formula	case	functional	remark	result
In-Zn-O in the amorphous phase (In:Zn at. ratio 1:3)	Zn atom (bonded to 3 O; to 4 O without the defect; 2.48 Å from the defect) at an O vacancy (charge 0; the missing O was bonded to 1 In and 3 Zn; nearest metals In at 1.7 Å, Zn at 1.8 Å, Zn at 2.1 Å, Zn at 2.5 Å and In at 3.3 Å)	r2SCAN meta-GGA	such values missed their lab check; a learned potential made the glass; it may ionize in a larger cell	⁶⁷Zn quadrupole coupling C_Q (eQV_zz/h) 54.3 MHz; quadrupole asymmetry parameter η 0.08
a-In–Ga–Zn–O with cation ratio In:Ga:Zn = 5:1:6	Zn atom (bonded to 4 O; 3.99 Å from the defect) at interstitial H (charge +1; as a hydroxyl; nearest metals Ga at 2.6 Å, In at 2.7 Å, In at 2.8 Å, In at 2.9 Å and Zn at 3.3 Å)	r2SCAN meta-GGA	such values missed their lab check; a learned potential made the glass	⁶⁷Zn quadrupole coupling C_Q (eQV_zz/h) 27.6 MHz; quadrupole asymmetry parameter η 0.40
Ga-Zn-O in the amorphous phase (Ga:Zn at. ratio 1:2)	Zn atom (bonded to 3 O and 1 H; to 4 O without the defect; 1.65 Å from the defect) at an O vacancy holding one H (charge -1; as H on metal; the missing O was bonded to 1 Ga and 3 Zn; nearest metals Ga at 1.7 Å, Zn at 1.9 Å, Zn at 2.1 Å, Zn at 2.3 Å and Ga at 3.5 Å)	LAK on r2SCAN geometries	such values missed their lab check; a learned potential made the glass; metals trap two of the electrons, and in HSE06 such forms are almost never as stable as charge +1	⁶⁷Zn quadrupole coupling C_Q (eQV_zz/h) 14.3 MHz
Ga-Zn-O in the amorphous phase (Ga:Zn at. ratio 1:5)	Zn atom (bonded to 3 O; to 4 O without the defect; 3.24 Å from the defect) at interstitial H (charge -1; as H on metal; nearest metals Zn at 1.6 Å, Ga at 1.7 Å, Ga at 3.1 Å, Zn at 3.2 Å and Zn at 3.4 Å)	HSE06 on r2SCAN geometries	such values missed their lab check; a learned potential made the glass; usually not the lowest form at this charge	⁶⁷Zn quadrupole coupling C_Q (eQV_zz/h) 59.6 MHz
In-Zn-O in the amorphous phase (In:Zn at. ratio 1:5)	Zn atom (bonded to 4 O; 3.71 Å from the defect) at interstitial H (charge -1; as H on metal; nearest metals Zn at 1.7 Å, Zn at 1.7 Å, Zn at 1.7 Å, Zn at 3.3 Å and Zn at 3.4 Å)	HSE06 on r2SCAN geometries	such values missed their lab check; a learned potential made the glass; usually not the lowest form at this charge	⁶⁷Zn quadrupole coupling C_Q (eQV_zz/h) -16.5 MHz
a-In–Ga–Zn–O with cation ratio In:Ga:Zn = 1:3:6	Zn atom (bonded to 3 O; to 4 O without the defect; 2.23 Å from the defect) at an O vacancy (charge +2; the missing O was bonded to 1 Ga and 3 Zn; nearest metals Zn at 2.2 Å, Ga at 2.3 Å, Zn at 2.5 Å, Zn at 2.6 Å and Ga at 3.1 Å)	LAK on r2SCAN geometries	such values missed their lab check; a learned potential made the glass; includes a lasting rearrangement of the glass	⁶⁷Zn quadrupole coupling C_Q (eQV_zz/h) 49.4 MHz
amorphous In-Ga-Zn oxide (In:Ga:Zn = 1:1:2)	Zn atom (bonded to 4 O; 3.50 Å from the defect) at an O vacancy holding one H (charge +1; as H on metal; the missing O was bonded to 2 In and 2 Zn; nearest metals Zn at 1.7 Å, In at 2.2 Å, In at 2.5 Å, Zn at 2.7 Å and Ga at 3.2 Å)	LAK on r2SCAN geometries	such values missed their lab check; a learned potential made the glass	⁶⁷Zn quadrupole coupling C_Q (eQV_zz/h) -25.7 MHz
a-In–Ga–Zn–O with cation ratio In:Ga:Zn = 2:1:3	Zn atom (bonded to 4 O; to 5 O without the defect; 2.10 Å from the defect) at an O vacancy (charge +2; the missing O was bonded to 1 In, 1 Ga and 2 Zn; nearest metals Zn at 2.1 Å, Zn at 2.3 Å, In at 2.4 Å, Ga at 2.4 Å and Zn at 3.3 Å)	HSE06 on r2SCAN geometries	such values missed their lab check; a learned potential made the glass	⁶⁷Zn quadrupole coupling C_Q (eQV_zz/h) 25.3 MHz
a-In–Ga–Zn–O with cation ratio In:Ga:Zn = 2:1:2	Zn atom (bonded to 4 O at 1.92 to 2.04 Å), defect-free, melt-quenched sample 5	r2SCAN with semicore states	such values missed their lab check; a learned potential made the glass	⁶⁷Zn quadrupole coupling C_Q (eQV_zz/h) 21.6 MHz
amorphous Ga-Zn oxide (Ga:Zn = 1:1)	Zn atom (bonded to 4 O at 1.95 to 2.01 Å), defect-free, quenched sample 5	r2SCAN with semicore states	such values missed their lab check; a learned potential made the glass	⁶⁷Zn quadrupole coupling C_Q (eQV_zz/h) 33.8 MHz
a-In–Ga–Zn–O with cation ratio In:Ga:Zn = 1:1:4	Zn atom (bonded to 4 O; 3.41 Å from the defect) at interstitial H (charge +1; as a hydroxyl; nearest metals Zn at 2.4 Å, In at 2.5 Å, Zn at 2.5 Å, In at 2.6 Å and Zn at 2.7 Å)	LAK on r2SCAN geometries	such values missed their lab check; a learned potential made the glass; includes a lasting rearrangement of the glass	⁶⁷Zn quadrupole coupling C_Q (eQV_zz/h) -8.9 MHz
In-Zn-O in the amorphous phase (In:Zn at. ratio 1:1)	Zn atom (bonded to 4 O at 1.94 to 2.03 Å), defect-free, melt-quenched sample 6	LAK on r2SCAN geometries	such values missed their lab check; a learned potential made the glass	⁶⁷Zn quadrupole coupling C_Q (eQV_zz/h) 13.7 MHz
amorphous In-Ga-Zn oxide (In:Ga:Zn = 1:4:1)	Zn atom (bonded to 4 O; 2.41 Å from the defect) at interstitial H (charge +1; as a hydroxyl; nearest metals Ga at 2.3 Å, Zn at 2.4 Å, Zn at 2.4 Å, Ga at 2.7 Å and Ga at 3.0 Å)	HSE06 on r2SCAN geometries	such values missed their lab check; a learned potential made the glass	⁶⁷Zn quadrupole coupling C_Q (eQV_zz/h) 14.4 MHz
In-Zn-O in the amorphous phase (In:Zn at. ratio 1:2)	Zn atom (bonded to 4 O; 2.64 Å from the defect) at interstitial H (charge -1; as a hydroxyl; nearest metals Zn at 2.4 Å, In at 2.5 Å, Zn at 2.6 Å, In at 2.7 Å and Zn at 2.7 Å)	LAK on r2SCAN geometries	such values missed their lab check; a learned potential made the glass; it may ionize in a larger cell; metals trap two of the electrons, and in HSE06 such forms are almost never as stable as charge +1	⁶⁷Zn quadrupole coupling C_Q (eQV_zz/h) -17.4 MHz
amorphous In-Zn oxide (In:Zn = 2:1)	Zn atom (bonded to 5 O at 2.02 to 2.10 Å), defect-free, quenched sample 3	r2SCAN with semicore states	such values missed their lab check; a learned potential made the glass	⁶⁷Zn quadrupole coupling C_Q (eQV_zz/h) 21.0 MHz
amorphous InGaZnO4 generated with a cooling rate of 270 K/ps	Zn atom (bonded to 4 O; to 5 O without the defect; 1.87 Å from the defect) at an O vacancy (charge +2; the missing O was bonded to 1 In, 1 Ga and 1 Zn; nearest metals Zn at 1.9 Å, In at 2.2 Å, Zn at 2.5 Å, Ga at 3.1 Å and Zn at 3.4 Å)	r2SCAN meta-GGA	such values missed their lab check; a learned potential made the glass; includes a lasting rearrangement of the glass	⁶⁷Zn quadrupole coupling C_Q (eQV_zz/h) 36.8 MHz; quadrupole asymmetry parameter η 0.30
Ga-Zn-O in the amorphous phase (Ga:Zn at. ratio 5:1)	Zn atom (bonded to 4 O; 3.80 Å from the defect) at an O vacancy holding one H (charge +1; as H on metal; the missing O was bonded to 3 Ga; nearest metals Ga at 1.7 Å, Ga at 2.3 Å, Ga at 2.5 Å, Ga at 2.9 Å and Ga at 3.3 Å)	LAK on r2SCAN geometries	such values missed their lab check; a learned potential made the glass; the sign means little, as η is near 1	⁶⁷Zn quadrupole coupling C_Q (eQV_zz/h) 15.6 MHz